Formula	Case	Method	Remark	Result
low-density a-InGaZnO4 model with ρ = 5.24 g·cm⁻³	O atom (neighbours Ga at 1.87 Å (which has 4 O), Zn at 1.88 Å (4 O), In at 2.07 Å (3 O); 3.45 Å from the defect) at an O vacancy holding one H (charge 0; as H on metal; the missing O was bonded to 2 Ga and 2 Zn; nearest metals Ga at 1.7 Å, Zn at 2.5 Å, Ga at 2.9 Å, In at 3.3 Å and Zn at 3.5 Å)	DFT-r2SCAN	a learned potential made the glass; this form is never the stable one in HSE06	s-orbital spin population in the atom's PAW sphere 0.005 electrons; p-projected spin density integrated over the atomic PAW sphere 0.047 electrons
amorphous mixed oxide of indium, gallium and zinc in the atomic proportions 1:1:4	In atom (neighbours O at 2.05, 2.06, 2.18, 2.19 and 2.30 Å; nearest metal Zn at 3.07 Å; 3.55 Å from the defect) at interstitial H (charge 0; as H on metal; nearest metals Zn at 1.7 Å, Zn at 2.0 Å, Zn at 3.0 Å, Zn at 3.2 Å and In at 3.3 Å)	HSE06 on r2SCAN geometries	a learned potential made the glass; the structure isn't a minimum in HSE06; this form is never the stable one in HSE06	s-orbital spin population in the atom's PAW sphere -0.001 electrons; p-projected spin density integrated over the atomic PAW sphere 0.000 electrons; d spin density integrated over the atom's PAW sphere 0.000 electrons
amorphous mixed oxide of indium, gallium and zinc in the atomic proportions 2:1:1	O atom (neighbours Zn at 1.99 Å (which has 4 O), In at 2.13 Å (4 O), In at 2.26 Å (6 O), In at 2.38 Å (5 O); 2.69 Å from the defect) at interstitial H (charge 0; as H on metal; nearest metals In at 1.9 Å, Ga at 2.5 Å, In at 3.0 Å, Zn at 3.2 Å and In at 3.3 Å)	DFT-r2SCAN	a learned potential made the glass; the structure isn't a minimum in HSE06; this form is never the stable one in HSE06	s-orbital spin population in the atom's PAW sphere 0.003 electrons; p-projected spin density integrated over the atomic PAW sphere 0.146 electrons
amorphous In-Ga-Zn oxide (In:Ga:Zn = 2:1:3)	O atom (neighbours Zn at 2.03 Å (which has 4 O), In at 2.08 Å (4 O), In at 2.25 Å (4 O), In at 2.31 Å (6 O); 2.71 Å from the defect) at an O vacancy (charge +1; the missing O was bonded to 2 In, 1 Ga and 1 Zn; nearest metals In at 1.9 Å, Zn at 2.2 Å, Ga at 2.3 Å, In at 2.8 Å and Zn at 3.7 Å)	HSE06 on r2SCAN geometries	a learned potential made the glass; this form is never the stable one in HSE06	s-orbital spin population in the atom's PAW sphere 0.008 electrons; p-projected spin density integrated over the atomic PAW sphere 0.059 electrons
amorphous gallium zinc oxide with an atomic Ga:Zn ratio of 1:5	O atom (neighbours Zn at 1.89 Å (which has 4 O), Zn at 1.89 Å (3 O), Zn at 1.91 Å (4 O); 3.76 Å from the defect) at an O vacancy (charge +1; the missing O was bonded to 4 Zn; nearest metals Zn at 1.6 Å, Zn at 2.1 Å, Zn at 2.7 Å, Zn at 2.7 Å and Ga at 3.2 Å)	LAK on r2SCAN geometries	a learned potential made the glass; this form is never the stable one in HSE06	s-orbital spin population in the atom's PAW sphere 0.003 electrons; p-projected spin density integrated over the atomic PAW sphere 0.038 electrons
amorphous mixed oxide of indium, gallium and zinc in the atomic proportions 1:3:2	O atom (neighbours Ga at 1.83 Å (which has 5 O), Ga at 1.83 Å (3 O), Zn at 1.90 Å (4 O); 2.94 Å from the defect) at an O vacancy (charge +1; the missing O was bonded to 3 Ga; nearest metals Ga at 1.7 Å, Ga at 1.8 Å, Ga at 1.9 Å, Zn at 3.5 Å and Zn at 3.5 Å)	DFT-r2SCAN	a learned potential made the glass; this form is never the stable one in HSE06	s-orbital spin population in the atom's PAW sphere 0.006 electrons; p-projected spin density integrated over the atomic PAW sphere 0.050 electrons
a-Ga2O3	Ga atom (neighbours O at 1.82, 1.84, 1.92 and 2.04 Å; nearest metal Ga at 2.83 Å; 1.94 Å from the defect) at an O vacancy (charge +1; the missing O was bonded to 2 Ga; nearest metals Ga at 1.8 Å, Ga at 1.9 Å, Ga at 2.6 Å, Ga at 3.6 Å and Ga at 3.6 Å)	DFT-r2SCAN	a learned potential made the glass; the structure isn't a minimum in HSE06; this form is never the stable one in HSE06	s-orbital spin population in the atom's PAW sphere 0.013 electrons; p-projected spin density integrated over the atomic PAW sphere 0.032 electrons; d spin density integrated over the atom's PAW sphere 0.010 electrons
amorphous indium gallium oxide with an atomic In:Ga ratio of 1:5	O atom (neighbours Ga at 1.83 Å (which has 3 O), Ga at 1.89 Å (5 O), Ga at 1.99 Å (5 O); 2.93 Å from the defect) at an O vacancy (charge +1; the missing O was bonded to 3 Ga; nearest metals Ga at 1.8 Å, Ga at 1.8 Å, Ga at 2.1 Å, Ga at 3.6 Å and Ga at 3.7 Å)	DFT-r2SCAN	a learned potential made the glass; this form is never the stable one in HSE06	s-orbital spin population in the atom's PAW sphere 0.006 electrons; p-projected spin density integrated over the atomic PAW sphere 0.058 electrons
amorphous In-Zn oxide (In:Zn = 1:3)	O atom (neighbours Zn at 1.84 Å (which has 3 O), Zn at 2.00 Å (4 O), Zn at 2.04 Å (4 O), Zn at 2.06 Å (4 O); 2.66 Å from the defect) at an O vacancy holding two H (charge +1; as two H on metals; the missing O was bonded to 4 Zn; nearest metals Zn at 1.7 Å, Zn at 2.0 Å, Zn at 2.5 Å, Zn at 3.2 Å and Zn at 3.5 Å)	HSE06 on r2SCAN geometries	a learned potential made the glass; the structure isn't a minimum in HSE06; this form is never the stable one in HSE06	s-orbital spin population in the atom's PAW sphere 0.003 electrons; p-projected spin density integrated over the atomic PAW sphere 0.065 electrons
amorphous mixed oxide of indium, gallium and zinc in the atomic proportions 2:1:2	In atom (neighbours O at 2.08, 2.11, 2.12 and 2.18 Å; H at 2.04 Å; nearest metal Zn at 2.97 Å; 2.04 Å from the defect) at interstitial H (charge 0; as H on metal; nearest metals Zn at 1.7 Å, In at 2.0 Å, Zn at 3.1 Å, In at 3.2 Å and Ga at 3.3 Å)	LAK on r2SCAN geometries	a learned potential made the glass; the structure isn't a minimum in HSE06; this form is never the stable one in HSE06	s-orbital spin population in the atom's PAW sphere -0.004 electrons; p-projected spin density integrated over the atomic PAW sphere 0.005 electrons; d spin density integrated over the atom's PAW sphere 0.014 electrons
amorphous mixed oxide of indium, gallium and zinc in the atomic proportions 2:3:1	O atom (neighbours Zn at 1.85 Å (which has 3 O), In at 2.06 Å (4 O), In at 2.10 Å (6 O); 3.24 Å from the defect) at an O vacancy holding one H (charge 0; as H on metal; the missing O was bonded to 1 In and 2 Ga; nearest metals In at 2.0 Å, Zn at 2.2 Å, In at 3.1 Å, Ga at 3.2 Å and Ga at 3.2 Å)	LAK on r2SCAN geometries	a learned potential made the glass; this form is never the stable one in HSE06	s-orbital spin population in the atom's PAW sphere 0.007 electrons; p-projected spin density integrated over the atomic PAW sphere 0.053 electrons
amorphous indium zinc oxide with an atomic In:Zn ratio of 1:2	In atom (neighbours O at 2.17, 2.19, 2.20, 2.21, 2.23 and 2.32 Å; nearest metal Zn at 3.09 Å; 6.02 Å from the defect) at an O vacancy (charge +1; the missing O was bonded to 1 In and 3 Zn; nearest metals In at 2.2 Å, Zn at 2.4 Å, Zn at 2.5 Å, Zn at 2.6 Å and Zn at 3.3 Å)	DFT-r2SCAN	a learned potential made the glass; the structure isn't a minimum in HSE06; it may ionize in a larger cell; this form is never the stable one in HSE06	s-orbital spin population in the atom's PAW sphere 0.001 electrons; p-projected spin density integrated over the atomic PAW sphere 0.001 electrons; d spin density integrated over the atom's PAW sphere 0.000 electrons
amorphous mixed oxide of indium, gallium and zinc in the atomic proportions 1:4:1	In atom (neighbours O at 2.05, 2.11, 2.12, 2.15 and 2.28 Å; nearest metal Ga at 3.01 Å; 2.59 Å from the defect) at an O vacancy (charge +1; the missing O was bonded to 3 In and 1 Ga; nearest metals Ga at 1.9 Å, In at 2.3 Å, In at 2.6 Å, In at 2.6 Å and Ga at 3.2 Å)	LAK on r2SCAN geometries	a learned potential made the glass; this form is never the stable one in HSE06	s-orbital spin population in the atom's PAW sphere 0.003 electrons; p-projected spin density integrated over the atomic PAW sphere -0.001 electrons; d spin density integrated over the atom's PAW sphere 0.001 electrons
amorphous indium gallium oxide with an atomic In:Ga ratio of 1:2	O atom (neighbours Ga at 1.83 Å (which has 4 O), Ga at 1.90 Å (3 O), Ga at 1.94 Å (5 O); 2.32 Å from the defect) at an O vacancy holding two H (charge +1; as H2; the missing O was bonded to 4 Ga; nearest metals Ga at 1.9 Å, Ga at 2.2 Å, Ga at 2.3 Å, Ga at 2.3 Å and Ga at 3.3 Å)	HSE06 on r2SCAN geometries	a learned potential made the glass; this form is never the stable one in HSE06	s-orbital spin population in the atom's PAW sphere 0.004 electrons; p-projected spin density integrated over the atomic PAW sphere 0.051 electrons
amorphous gallium zinc oxide with an atomic Ga:Zn ratio of 2:1	Ga atom (neighbours O at 1.78, 1.87 and 1.89 Å; nearest metal Ga at 2.77 Å; 1.82 Å from the defect) with the most spin in its sphere at an O vacancy (charge +1; the missing O was bonded to 2 Ga and 2 Zn; nearest metals Ga at 1.8 Å, Ga at 2.0 Å, Zn at 2.5 Å, Zn at 2.5 Å and Zn at 2.8 Å)	DFT-r2SCAN	a learned potential made the glass; this form is never the stable one in HSE06	s-orbital spin population in the atom's PAW sphere 0.058 electrons; p-projected spin density integrated over the atomic PAW sphere 0.065 electrons; d spin density integrated over the atom's PAW sphere 0.014 electrons
amorphous mixed oxide of indium, gallium and zinc in the atomic proportions 3:1:2	O atom (neighbours In at 2.14 Å (which has 6 O), In at 2.17 Å (4 O), Zn at 2.20 Å (5 O), In at 2.21 Å (6 O); 3.76 Å from the defect) at an O vacancy holding one H (charge 0; as H on metal; the missing O was bonded to 3 In and 1 Ga; nearest metals In at 2.0 Å, Ga at 2.1 Å, In at 2.2 Å, In at 2.3 Å and Zn at 3.2 Å)	LAK on r2SCAN geometries	a learned potential made the glass; it may ionize in a larger cell; this form is never the stable one in HSE06	s-orbital spin population in the atom's PAW sphere 0.004 electrons; p-projected spin density integrated over the atomic PAW sphere 0.051 electrons
amorphous indium gallium oxide with an atomic In:Ga ratio of 1:1	H atom (neighbours Ga at 1.92 Å (which has 4 O); nearest O at 2.11 and 2.18 Å) with the most spin in its sphere at interstitial H (charge 0; as H on metal; nearest metals Ga at 1.9 Å, Ga at 2.5 Å, In at 2.7 Å, Ga at 2.7 Å and In at 2.7 Å)	LAK on r2SCAN geometries	a learned potential made the glass; this form is never the stable one in HSE06	s-orbital spin population in the atom's PAW sphere 0.299 electrons
amorphous indium zinc oxide with an atomic In:Zn ratio of 2:1	O atom (neighbours Zn at 2.02 Å (which has 4 O), Zn at 2.03 Å (4 O), In at 2.11 Å (3 O), In at 2.38 Å (6 O); 1.67 Å from the defect) at an O vacancy (charge +1; the missing O was bonded to 1 In and 3 Zn; nearest metals Zn at 1.9 Å, Zn at 2.4 Å, In at 2.4 Å, Zn at 2.5 Å and In at 3.3 Å)	HSE06 on r2SCAN geometries	a learned potential made the glass; this form is never the stable one in HSE06	s-orbital spin population in the atom's PAW sphere 0.008 electrons; p-projected spin density integrated over the atomic PAW sphere 0.088 electrons
amorphous gallium zinc oxide with an atomic Ga:Zn ratio of 1:2	Ga atom (neighbours O at 1.80, 1.84 and 1.87 Å; nearest metal Zn at 2.89 Å; 1.73 Å from the defect) with the most spin in its sphere at an O vacancy (charge +1; the missing O was bonded to 2 Ga and 1 Zn; nearest metals Ga at 1.7 Å, Zn at 1.9 Å, Zn at 2.5 Å, Ga at 3.2 Å and Zn at 3.6 Å)	LAK on r2SCAN geometries	a learned potential made the glass; this form is never the stable one in HSE06	s-orbital spin population in the atom's PAW sphere 0.074 electrons; p-projected spin density integrated over the atomic PAW sphere 0.093 electrons; d spin density integrated over the atom's PAW sphere 0.008 electrons
amorphous mixed oxide of indium, gallium and zinc in the atomic proportions 3:2:1	O atom (neighbours Ga at 1.84 Å (which has 3 O), In at 2.05 Å (6 O), In at 2.28 Å (6 O); 3.01 Å from the defect) at an O vacancy (charge +1; the missing O was bonded to 2 In, 1 Ga and 1 Zn; nearest metals Ga at 2.0 Å, Zn at 2.5 Å, In at 2.7 Å, In at 3.1 Å and In at 3.6 Å)	LAK on r2SCAN geometries	a learned potential made the glass; it may ionize in a larger cell; this form is never the stable one in HSE06	s-orbital spin population in the atom's PAW sphere 0.007 electrons; p-projected spin density integrated over the atomic PAW sphere 0.042 electrons
amorphous mixed oxide of indium, gallium and zinc in the atomic proportions 5:1:6	O atom (neighbours Ga at 1.88 Å (which has 4 O), Zn at 1.95 Å (3 O), Zn at 2.10 Å (5 O), In at 2.14 Å (5 O); 2.62 Å from the defect) at an O vacancy (charge +1; the missing O was bonded to 1 In, 1 Ga and 2 Zn; nearest metals Zn at 1.8 Å, Zn at 1.8 Å, In at 2.6 Å, Ga at 2.9 Å and Zn at 3.5 Å)	LAK on r2SCAN geometries	a learned potential made the glass; it may ionize in a larger cell; this form is never the stable one in HSE06	s-orbital spin population in the atom's PAW sphere 0.006 electrons; p-projected spin density integrated over the atomic PAW sphere 0.038 electrons
amorphous indium gallium oxide with an atomic In:Ga ratio of 2:1	O atom (neighbours Ga at 1.84 Å (which has 3 O), Ga at 1.85 Å (4 O), In at 2.23 Å (5 O); 2.95 Å from the defect) at an O vacancy (charge +1; the missing O was bonded to 1 In and 2 Ga; nearest metals Ga at 1.8 Å, Ga at 2.1 Å, In at 2.3 Å, In at 3.1 Å and In at 3.5 Å)	DFT-r2SCAN	a learned potential made the glass; it may ionize in a larger cell; this form is never the stable one in HSE06	s-orbital spin population in the atom's PAW sphere 0.005 electrons; p-projected spin density integrated over the atomic PAW sphere 0.043 electrons
amorphous mixed oxide of indium, gallium and zinc in the atomic proportions 1:1:2	Zn atom (neighbours O at 1.91, 1.93, 2.02 and 2.32 Å; nearest metal Zn at 3.11 Å; 4.58 Å from the defect) at an O vacancy (charge +1; the missing O was bonded to 2 Ga and 1 Zn; nearest metals Ga at 1.6 Å, Ga at 2.0 Å, Zn at 2.3 Å, Zn at 3.5 Å and Ga at 3.6 Å)	LAK on r2SCAN geometries	a learned potential made the glass; this form is never the stable one in HSE06	s-orbital spin population in the atom's PAW sphere 0.002 electrons; p-projected spin density integrated over the atomic PAW sphere 0.003 electrons; d spin density integrated over the atom's PAW sphere 0.002 electrons
amorphous mixed oxide of indium, gallium and zinc in the atomic proportions 3:1:1	In atom (neighbours O at 2.11, 2.13, 2.15 and 2.21 Å; nearest metal Zn at 2.98 Å; 2.12 Å from the defect) at an O vacancy (charge +1; the missing O was bonded to 3 In; nearest metals In at 1.9 Å, In at 2.1 Å, In at 2.7 Å, Zn at 3.2 Å and In at 3.6 Å)	DFT-r2SCAN	a learned potential made the glass; this form is never the stable one in HSE06	s-orbital spin population in the atom's PAW sphere 0.051 electrons; p-projected spin density integrated over the atomic PAW sphere 0.067 electrons; d spin density integrated over the atom's PAW sphere 0.009 electrons
amorphous indium zinc oxide with an atomic In:Zn ratio of 1:5	Zn atom (neighbours O at 1.95, 1.98, 2.01 and 2.26 Å; nearest metal Zn at 2.83 Å; 2.08 Å from the defect) at an O vacancy (charge +1; the missing O was bonded to 2 In and 2 Zn; nearest metals In at 2.0 Å, Zn at 2.1 Å, In at 2.5 Å, Zn at 2.6 Å and Zn at 3.4 Å)	HSE06 on r2SCAN geometries	a learned potential made the glass; it may ionize in a larger cell; this form is never the stable one in HSE06	s-orbital spin population in the atom's PAW sphere 0.004 electrons; p-projected spin density integrated over the atomic PAW sphere 0.003 electrons; d spin density integrated over the atom's PAW sphere 0.003 electrons
amorphous Ga-Zn oxide (Ga:Zn = 1:1)	O atom (neighbours Ga at 1.85 Å (which has 4 O), Zn at 1.87 Å (4 O), Zn at 1.94 Å (4 O); 2.51 Å from the defect) at interstitial H (charge 0; as H on metal; nearest metals Zn at 1.8 Å, Zn at 1.9 Å, Zn at 3.0 Å, Ga at 3.2 Å and Zn at 3.3 Å)	HSE06 on r2SCAN geometries	a learned potential made the glass; the structure isn't a minimum in HSE06; this form is never the stable one in HSE06	s-orbital spin population in the atom's PAW sphere 0.004 electrons; p-projected spin density integrated over the atomic PAW sphere 0.107 electrons